First-principles data

Compound; Space group; Case; Theory; Remark; Result
HfO2 on Si(001); -; "O atom (bonded to 3 Hf at 2.02 to 2.08 Å; 2.7 Å from the defect's centre; 3.5 Å into the amorphous HfO2 from the interface) at an O vacancy (charge +2; 5.3 Å into the amorphous HfO2 from the interface) in a stack"; HSE06 ΔSCF; "atoms' shifts narrowly missed their lab check; one small model of the interface; includes a wider rearrangement of the stack; atoms move off their sites; the defect has rebonded away from its first site; not converged with the cell's size"; change in the same atom's O 1s binding energy on introducing the defect 0.84 eV
clean m-ZrO2(-111); -; "surface O atom (bonded to 2 Zr, and to O of the adsorbate; 0.1 Å above the adsorbate-free surface's top heavy atom) beside intact adsorbed O3, adsorption density 0.75 nm⁻²"; r2SCAN+rVV10; -; "shortest O–Zr bond 2.21 Å; longest O–Zr bond 2.22 Å; O–O bond length to the adsorbate 1.46 Å"
acetic acid adsorbed on fluorinated rutile GeO2(110), with 5.6 terminal F and 5.6 bridging F per nm²; -; coverage 0.93 per nm², reacted: split into C2H4OF (with F from the surface, unbound) and O (on Ge), 1 C-O bond opened; ωB97M-V//r2SCAN+rVV10; "not checked against measurements; depends on the slab's thickness; other products may be lower"; energy of reactive adsorption from the gas phase, negative for exothermic adsorption -0.89 eV
Ni2Si (dinickel silicide); Pnma; neutral nickel vacancy, chemical-potential range limited by precipitation of the pure elements or by vacancies forming spontaneously, without other compounds as competing phases; RPBE on r2SCAN geometries; not checked against measurements; "formation energy in the Ni-rich limit 1.13 eV; formation energy in the Si-rich limit 0.36 eV"
protolytic elimination of CH3OH from Hf(CH3O)4 + N2H4 to form Hf(NH2NH)(CH3O)3 in the gas phase; -; -; PW6B95-D3(BJ)//ωB97X-D3(BJ); the same calculation in ωB97M-V missed its lab check on transition metals' reaction enthalpies; ΔrH(298 K) 43.0 kJ mol⁻¹
SiO2 on Si0.5Ge0.5(001) pseudomorphic to Si; -; Si dangling bond (backed by two Si and one Ge, a centre of the Pb family) near the interface, 0.9 Å into the Si0.5Ge0.5 from interface 1, total charge 0, reaction: Si-H + H2O → Si-OH + H2; RPBE; "one path at one site in one model; not checked against measurements"; "transition-state energy relative to the isolated neutral passivated site and gas-phase H2O 1.90 eV; final-state energy relative to the isolated neutral passivated site and gas-phase H2O 0.16 eV"
β-Ga2O3; C2/m; Ta on Ga's site, charge +1, spin 1/2, on the Ga site with 6 O at a mean 2.00 Å, about Cs symmetry, nucleus: O with 3 Ga at 1.89 to 2.08 Å and 1 Ta at 2.14 Å, 2.14 Å from the atom with the most spin, mean of 2 alike; PBEsol on HSE06 geometries; sensitive to the k-mesh; "¹⁷O Fermi contact term -18.7 MHz; ¹⁷O anisotropic HFCC A_aniso (A∥ = A_iso + 2A_aniso) -1.44 MHz; ¹⁷O quadrupole coupling constant -2.22 MHz; Voronoi spin population of the atom 0.029 electrons"
GaAlAs2 in the P-4m2 structure with 6.25% C occupancy of the As sublattice (1.4×10²¹ cm⁻³); -; chemically ordered alloy, periodic neutral impurities, r2SCAN lattice of the undoped host, spin-orbit coupling neglected; LAK on r2SCAN geometries; the same calculation in HSE06 missed its lab check; calculated Δ(EC − EV) on doping for the host-like band edges -0.079 eV
ZrCl4 on β-Si3N4(0001) with 6.0 Cl and 6.0 NH per nm²; -; 0.67 intact molecules per nm²; HSE06-D3//r2SCAN+rVV10; not checked against measurements; adsorbate binding energy Eb (more negative = stronger binding) -0.46 eV
diamond cubic silicon; Fd-3m; carbon substitutional neighboring a zinc substitutional, most stable geometry for each charge state; HSE06; the spin is unsure; "relaxation volume in charge state 0 -20.4 Å³; rate of change of formation energy with (001) in-plane biaxial tensile strain at charge 0 157 meV/%; strain derivative of the defect formation energy for uniaxial stress along [110] (tensile strain positive), charge state 0, minimum over defect orientations 33 meV/%; strain sensitivity of the defect formation energy under [110] uniaxial tensile stress, signed maximum over orientations (q = 0) 114 meV/%"
gas-phase ligand exchange Mo((CH3)3CN)2(N(CH3)2)2 + SiH(CH3)3 → MoH((CH3)3CN)2(N(CH3)2) + Si(CH3)3(N(CH3)2); -; -; PBE0-D3(BJ)//ωB97X-D3(BJ); not checked against measurements; ΔrH(298 K) 4.2 kJ mol⁻¹
F/AlN(0001) at θ = 0.75 F per surface Al; -; O atom (bonded to C, and to Al of the surface) of intact adsorbed acetylacetone (enol), adsorption density 1.00 nm⁻²; r2SCAN on r2SCAN+rVV10 geometries; "the slab has an unscreened polarization field; a bond of the surface opens"; "atoms-in-molecules (AIM) charge on O in the ground state -1.37 e; Bader charge on O in the core-hole state, including the charge of the hole -0.80 e; core-hole-induced increase in the adsorbate's Bader electron count (overestimates CT) 0.13"
atomic carbon adsorbed on iridium (111) with CO preadsorbed at 7.8 per nm²; -; simulation cell of 1.03 nm² in the surface plane; RPBE//rev-vdW-DF2; the same calculation in rev-vdW-DF2 missed its lab check on clean surfaces; "ΔE_form (ref. CH4(g) and H2(g)) 2.32 eV; ΔE_ads relative to the clean surface (positive = weaker adsorption) 0.58 eV"
Ge(100)-(2×1), with one Cl on each dimer atom; -; 1.28 nm² cell; HSE06//r2SCAN+rVV10; -; "vacuum-referenced VBM of the slab's upper half -6.65 eV; conduction band edge of the slab's upper half on the absolute (vacuum) scale -4.92 eV"
orthorhombic Hf0.5Zr0.5O2 sandwiched between W(001) electrodes with 6.0 additional O atoms/nm²; -; "interstitial F (2.5 Å into the orthorhombic Hf0.5Zr0.5O2 from the electrode's outer plane that the polarization points towards; nearest its centre are F at 0.0 Å, Zr at 2.1 Å and Zr at 2.1 Å) in a stack"; PBEsol on r2SCAN geometries; "atoms' shifts narrowly missed their lab check; one small model of the interface; the stack has a lower, rebuilt form; includes a wider rearrangement of the stack"; "initial-state W 4f binding energy shift due to the defect, for a single atom 3.3 Å from the defect centre 0.12 eV; initial-state O 1s binding energy shift due to the defect, for a single atom 3.6 Å from the defect centre 0.01 eV; initial-state O 1s binding energy shift due to the defect, for a single atom 3.8 Å from the defect centre -0.31 eV"
Pt(MeCp)Me3 adsorbed on bare RuAl(110); -; 1.00 intact molecules per nm²; r2SCAN+rVV10; "partly dissociated, with a bond stretched by over 18%; at best metastable, as a reacted form is lower in r2SCAN+rVV10"; adsorbate-induced work function change -0.80 eV
one H atom on free-standing monolayer h-BN with a six-atom hole (one ring) whose 6 rim atoms each carry one H; -; -; rev-vdW-DF2 on r2SCAN+rVV10 geometries; barely checked against measurements; "binding energy at the most stable site (relative to the free atom, positive if bound) 0.65 eV; E_ads(½ H2) at the deepest site 1.78 eV; energy relative to an adatom on the pristine sheet, at its deepest site -0.57 eV"
γ-InSe (R3m) with Sn on 3.12% of the In sites (5.3×10²⁰ cm⁻³); -; bulk layered crystal, periodic array of neutral dopants, site beside 3 Se and 1 In (in its layer's upper half, along z), at the undoped r2SCAN+rVV10 lattice, site symmetry m, no spin-orbit coupling; r2SCAN on r2SCAN+rVV10 geometries; "not checked against measurements; another form is close in energy, and other methods may prefer it; its carriers are neither clearly free nor bound"; "calculated average energy above Ev of the dopant-induced gap band in the majority-spin channel 0.76 eV; calculated offset from the valence band maximum to the bottom of the majority-spin in-gap dopant band 0.53 eV; calculated top of the majority-spin in-gap impurity band relative to the VBM 0.81 eV; electron occupancy of the in-gap impurity band in the majority-spin channel 100 %; Sn contribution to the majority-spin impurity band in the band gap 20 %; total projected weight on Sn's neighbors of the in-gap impurity states in the majority spin channel 48 %"
non-crystalline In-Ga oxide of metal composition In:Ga = 1:5; -; O atom (bonded to 3 Ga at 1.85 to 2.02 Å), defect-free, melt-quenched sample 7; r2SCAN with semicore states; "such values missed their lab check; a learned potential made the glass"; ¹⁷O quadrupole coupling constant (C_Q) 5.37 MHz
an adatom of F on free-standing monolayer WS2 (2H) under 2% biaxial tension; -; -; rev-vdW-DF2; not checked against measurements; formation energy of the neutral defect relative to gas-phase F2 -0.51 eV
wurtzite gallium nitride; P63mc; substitutional lithium impurity at the gallium site neighboring an interstitial hydrogen atom, most stable geometry for each charge state; HSE06; not checked against measurements; "lowest diagonal component of the elastic dipole tensor in its principal axes, for charge state -1 and a Fermi level at the valence band edge (positive if it swells the crystal) 3.7 eV; intermediate principal value of the force dipole tensor (elastic dipole, positive for dilation of the crystal) in the -1 charge state, EF at the valence band top 3.7 eV; largest principal value of the elastic dipole tensor in charge state -1 with the Fermi level at the VBM (positive for lattice expansion) 6.5 eV"
Sb substituting for Nb in amorphous Ni60Nb40; -; site-averaged; RPBE on r2SCAN geometries; "not checked against measurements; a learned potential made the glass; only 1 site gave a value; sites were chosen for an easy hop of the host's atom"; "solute–vacancy binding energy for an adjacent Nb vacancy (positive = attraction) 0.03 eV; jump barrier into an adjacent niobium vacancy 0.44 eV"
ZnEt2 adsorbed on 4H-SiC(000-1), with one H on each top C atom; -; 1.02 intact molecules per nm²; HSE06-D3//r2SCAN+rVV10; not checked against measurements; adsorbate binding energy Eb (more negative = stronger binding) -0.64 eV
Ni (nickel); Fm-3m; free-standing [100] nanowire (d = 0.59 nm), periodic cell containing 9 atoms; PBEsol; -; density of states at the Fermi level 2.45 states/(eV atom)